Calculated properties

Formula & Symmetry & System & Method & Result & measured \\
\hline
Ga₃AlSb₄ & Amm2 & +1.2% uniaxial strain along [001] & PET-OMAD-S (machine-learned potential) & lowest optical phonon frequency at Γ (imaginary shown as negative) 42.56 1/cm & - \\
NbMoSe₂Te₂ & P3m1 & - & r2SCAN+rVV10 & lowest optical phonon frequency at Γ (imaginary shown as negative) 21.64 1/cm & - \\
Ba₂AgAu₄Bi₃ & P4̄m2 & - & GGA-PBEsol & lowest optical phonon frequency at Γ (imaginary shown as negative) -33.99 1/cm & - \\
TaTi₄VC₃ & P3m1 & - & PET-OMat-S (machine-learned potential) & lowest optical phonon frequency at Γ (imaginary shown as negative) 34.08 1/cm & - \\
Au2In2BiSb & P-4m2 & +3% biaxial strain in the (001) plane & HSE & lowest optical phonon frequency at Γ (imaginary shown as negative) 39.88 1/cm & - \\
Ga₅P₄As & I4̄ & - & r²SCAN & lowest optical phonon frequency at Γ (imaginary shown as negative) 110.6 1/cm; lattice thermal conductivity at 300 K, averaged over x, y and z 52.24 W/mK; phonon thermal conductivity κ_ph in the plane normal to c at 300 K 51.58 W/mK; κ_L along the c axis at 300 K 53.56 W/mK; average κ_L at 300 K (isotopically pure) 54.63 W/mK & - \\
Ti₂WPd & P4/mmm & - & EAM (force field) & lowest optical phonon frequency at Γ (imaginary shown as negative) 121.8 1/cm & - \\
HfSTe & P3m1 & - & r2SCAN+D3(BJ) & lowest optical phonon frequency at Γ (imaginary shown as negative) 18.05 1/cm & - \\
Ca₄S₃Se & P4/mmm & - & GGA-PBEsol & lowest optical phonon frequency at Γ (imaginary shown as negative) 73.32 1/cm; relative permittivity ε_r (electronic contribution, averaged over directions) 5.369; orientationally averaged refractive index in the long-wavelength limit 2.317; double refraction (n_e − n_o) -0.004 & - \\
CsRbSn2O3 & R-3m & -0.8% biaxial strain in the (10-10) plane & HISS & lowest optical phonon frequency at Γ (imaginary shown as negative) 49.30 1/cm & - \\
w-boron arsenide & - & +1% biaxial strain in the (10-10) plane & GGA-PBEsol & lowest optical phonon frequency at Γ (imaginary shown as negative) 130.9 1/cm; lattice thermal conductivity at 300 K, averaged over x, y and z 888.0 W/mK; phonon thermal conductivity κ_ph in the plane normal to c at 300 K 956.8 W/mK; κ_L along the c axis at 300 K 750.3 W/mK; average κ_L at 300 K (isotopically pure) 1007 W/mK & unstrained BAs (cubic, F-43m): thermal conductivity = 1300 W/(m K); unstrained BAs (zincblende, F-43m): thermal conductivity = 1300 W/(m K) (single crystal, 298 K), thermal conductivity = 11.4 W/(cm K) \\
MgAlIn₂ & I4̄m2 & +3% biaxial strain in the (001) plane & r²SCAN & lowest optical phonon frequency at Γ (imaginary shown as negative) 87.30 1/cm & - \\
Zr2RuSi2 & P4/mbm & - & PET-OMat-S (machine-learned potential) & lowest optical phonon frequency at Γ (imaginary shown as negative) 81.87 1/cm & - \\
Mn2PdGe & P4/mmm & - & r²SCAN & lowest optical phonon frequency at Γ (imaginary shown as negative) 104.2 1/cm & - \\
Ga₃In₂Bi₅ & I4̄m2 & +1.6% biaxial strain in the (100) plane & GGA-PBEsol & lowest optical phonon frequency at Γ (imaginary shown as negative) 24.33 1/cm & - \\
Fe₂Ni₂Ga & R3̄m & - & r²SCAN & lowest optical phonon frequency at Γ (imaginary shown as negative) 176.1 1/cm & - \\
Zn4SSeTe2 & Cm & +3% uniaxial strain along [010] & r²SCAN & lowest optical phonon frequency at Γ (imaginary shown as negative) 50.96 1/cm & - \\
Sc₂Ni₄BCSi₂ & Amm2 & - & GGA-PBEsol & lowest optical phonon frequency at Γ (imaginary shown as negative) 126.1 1/cm & - \\
LaHgSi & I4₁md & - & r²SCAN & lowest optical phonon frequency at Γ (imaginary shown as negative) 24.07 1/cm & - \\
Zr₂TaSiC₄ & P3m1 & - & MACE-MPA-0 (machine-learned potential) & lowest optical phonon frequency at Γ (imaginary shown as negative) 62.14 1/cm & - \\
Li₂TlBiI₄Br₂ & P1 & - & MACE-MPA-0+D3(BJ) (machine-learned potential) & lowest optical phonon frequency at Γ (imaginary shown as negative) 25.24 1/cm & - \\
KZn2BS3Cl2 & R32 & - & GGA-PBEsol & lowest optical phonon frequency at Γ (imaginary shown as negative) -38.07 1/cm; relative permittivity ε_r (electronic contribution, averaged over directions) 3.966; orientationally averaged refractive index in the long-wavelength limit 1.991; double refraction (n_e − n_o) -0.285 & - \\
CaInVF₆ & P312 & - & HSE & lowest optical phonon frequency at Γ (imaginary shown as negative) 48.36 1/cm & - \\
LiBeP & P63/mmc & - & GGA-PBEsol & lowest optical phonon frequency at Γ (imaginary shown as negative) 122.4 1/cm; relative permittivity ε_r (electronic contribution, averaged over directions) 10.75; lattice thermal conductivity at 300 K, averaged over x, y and z 6.312 W/mK; phonon thermal conductivity κ_ph in the plane normal to c at 300 K 8.449 W/mK; average κ_L at 300 K (isotopically pure) 6.394 W/mK; orientationally averaged refractive index in the long-wavelength limit 3.279 & - \\